First-principles data

crystal & space group & system & theory & remark & result \\
\hline
α-cristobalite SiO$_2$(101) surface with 4.9 single silanol groups per nm² & - & band of the Si-H stretch of SiH3 bonded to O (2 modes per cell) at the reacting site after the step Hf-O-H* + SiH3(NiPr2) → Hf-O-SiH3* + HNiPr2 (earlier: HfCl4 binds at O-H and loses Cl as HCl, then H2O replaces the grafted group's Cl with OH, releasing HCl (three times)), in-plane cell area of 1.6 nm² & GGA-PBEsol & not checked against measurements; the product may have lower forms; rough, from few k-points & IR band intensity per simulation cell (sum over both field directions parallel to the surface) 160 km/mol \\
bixbyite In2O3 & Ia-3 & vacancy of O next to a vacancy of O, in its lowest form at each charge & HSE & the pair may not be bound; not checked against measurements & variation in defect formation energy with Fermi level at the top of the valence band, charge state +4, isotropic volume change of -1.5% 163 meV; variation in defect formation energy with Fermi level at the top of the valence band, charge state +4, isotropic volume change of +1.5% -171 meV; change in defect formation energy at -2% biaxial strain in the (001) plane, most favorable orientation, charge state +4, Fermi level at the VBM 280 meV; change in defect formation energy at +2% biaxial strain in the (001) plane, most favorable orientation, charge state +4, Fermi level at the VBM -185 meV; formation energy at -1% strain under [110] uniaxial stress relative to the unstrained crystal, charge state +4, energetically most favourable orientation, Fermi level at the valence band maximum 10 meV; formation energy at +1% strain under [110] uniaxial stress relative to the unstrained crystal, charge state +4, energetically most favourable orientation, Fermi level at the valence band maximum -79 meV \\
gaseous NbI3 & - & 10 Pa diluted in 100 Pa N$_2$ & unimolecular rate theory on ωB97M-V//PBE0-D3(BJ) & this method missed its lab check on main-group rates & log₁₀ k$_{uni}$,tot (s⁻¹), upper bound for one-step decomposition at T = 100 °C -23.6; log₁₀ k$_{uni}$,tot (s⁻¹), upper bound for one-step decomposition at T = 200 °C -16.1; log₁₀ k$_{uni}$,tot (s⁻¹), upper bound for one-step decomposition at T = 300 °C -11.3; log₁₀ k$_{uni}$,tot (s⁻¹), upper bound for one-step decomposition at T = 400 °C -8.0; temperature for an upper-limit total one-step unimolecular decomposition rate of 0.01 s⁻¹ 725 °C \\
CHC* on Co/Si-terminated CoSi$_2$(110) & - & - & r²SCAN+rVV10//rev-vdW-DF2 & the same calculation in rev-vdW-DF2 missed its lab check & ΔE$_{form}$ (ref. CH$_4$(g) and H$_2$(g)) 3.26 eV \\
ZnO(0001) (wurtzite, hydroxylated, 5.6 bridging OH/nm²) & - & surface O atom (bonded to H and 2 Zn; accepting an H bond from N; 0.3 Å above the adsorbate-free surface's top heavy atom; one of 2 alike) beside intact adsorbed aniline, at a coverage of 0.92/nm² & r²SCAN+rVV10 & the slab has an unscreened polarization field; a bond of the surface opens & O–H bond length 0.96 angstrom; shortest O–Zn bond 2.08 angstrom; maximum O–Zn bond length 2.12 angstrom; acceptor···H separation in the H bond accepted from N–H 1.93 angstrom \\
Al(N(CH3)2)2(Me-amd) adsorbed on Al/Ir-terminated IrAl(110) & - & Me-amd: N,N'-dimethylacetamidinate & rev-vdW-DF2 & this method missed its lab check on binding energies & harmonic free energy of adsorption at 10 Pa and 200 °C -0.88 eV; harmonic free energy of adsorption at 10 Pa and 300 °C -0.48 eV; harmonic free energy of adsorption at 10 Pa and 400 °C -0.08 eV \\
3C-SiC & F-43m & Zr on C's site, charge +2, Zr relaxed off the site, like an interstitial beside a vacancy & PBEsol (partly with r²SCAN force constants) + T-matrix & not checked against measurements; the defect's scattering is probably a little low; a weak resonance can come from the cell's size; from a small supercell, whose images affect the defect strongly & phonon frequency at the scattering resonance 4.7 THz \\
surface reaction CO(a) → C(a) + O(a) on the Co(0001) facet & - & - & RPBE//rev-vdW-DF2 & not checked against measurements & reaction energy E$_{rxn}$, non-interacting separate adsorbates 0.97 eV \\
gas-phase reaction SnCl2 + NH3 → SnCl(NH2) + HCl & - & - & CCSD(T)//PBE0-D3(BJ) & not checked against measurements & ΔH(298 K) of reaction 75.1 kJ/mol \\
Nb in place of Ti at the 180° domain wall on (110) in tetragonal PbTiO3 & - & with a and b clamped to SrTiO3, charge +1, defect at (0.5, 0.5, 0.5) of the non-polar parent's cell, one defect per 91 Å² of wall & HSE06 on r²SCAN+rVV10 geometries & not checked against measurements; uncorrected for its images' field, which can attract the wall; may not be converged with the cell's length & easier-direction activation barrier for a domain-wall step across the defect 0.376 eV; ΔE‡ of the domain-wall step through the defect, harder direction 0.379 eV; overall energy barrier for the domain wall to pass the defect, easier direction 0.502 eV; highest overall energy barrier for domain-wall motion past the defect in the harder direction 0.502 eV \\
amorphous In-Ga-Zn oxide (In:Ga:Zn = 1:1:2) & - & O atom (bonded to 2 In and 2 Zn; 3.05 Å from the defect) (the lower in shift of 2 such) at an O vacancy (charge 0; the missing O was bonded to 1 In, 1 Ga and 2 Zn; nearest metals In at 1.5 Å, Zn at 2.2 Å, Zn at 2.3 Å, Ga at 2.7 Å and Zn at 3.5 Å) & r²SCAN & not checked against measurements; a learned potential made the glass; with the core hole its sign may differ & initial-state chemical shift of the O 1s binding energy from its mean in the defect-free film 0.12 eV; O 1s binding energy shift without final-state effects, relative to the same atom in the absence of the defect -0.34 eV \\
molybdenum in place of an tantalum atom in amorphous TaC & - & averaged over sites & r²SCAN & not checked against measurements; a learned potential made the glass & substitutional formation energy referenced to bulk Mo and bulk Ta 0.91 eV \\
CH$_3$CC(ads) → CH$_2$CC(ads) + H(ads) on ε-TaN(10$\bar{1}$1) (N termination) & - & - & r²SCAN+rVV10//rev-vdW-DF2 & not checked against measurements & reaction energy E$_{rxn}$, non-interacting separate adsorbates -0.80 eV \\
stack of α-In2Se3-type In2S3 (fourfold side up), α-In2Se3-type In2S3 (fourfold side down) and α-In2Se3-type In2S3 (fourfold side down) (bottom to top) in AcBbA BcCaB CaAbC stacking & - & sites labeled bottom to top, uppercase for anions and lowercase for cations & rev-vdW-DF2 & not checked against measurements; rough, as the gap is nearly or fully closed & per-interface interlayer cohesive energy 16.22 meV Å⁻²; out-of-plane potential difference (top minus bottom, in vacuum) -999.9 mV; P_2D (out of plane, positive upward) -8.853 pC/m \\
monoclinic ZnGaInO$_4$ & P2/m & Si$_{\mathrm{Ga}}$-N$_{\mathrm{O}}$, Ga and Zn ordered in rows, charge +1, spin 1/2, on the O site with 2 Ga and 2 Zn at a mean 2.03 Å, about C1 symmetry, nucleus: In with 6 O at 2.13 to 2.28 Å, 3.26 Å from the atom with the most spin & r²SCAN on HSE06 geometries & the isotropic part lacks core polarization & ¹¹⁵In isotropic hyperfine constant -10.8 MHz; ¹¹⁵In dipolar hyperfine coupling T (A∥ = A$_{iso}$ + 2T) -0.30 MHz \\
gas-phase reaction SiF3(acac) → SiF2(acac) + F & - & acac: acetylacetonato & a collision-limit estimate on ωB97M(2)//PBE0-D3(BJ) & not checked against measurements & log10 of the upper limit to the high-pressure-limit rate constant (s⁻¹) at 200 °C -37.2; log10 of the upper limit to the high-pressure-limit rate constant (s⁻¹) at 300 °C -27.7; log10 of the upper limit to the high-pressure-limit rate constant (s⁻¹) at 400 °C -21.0 \\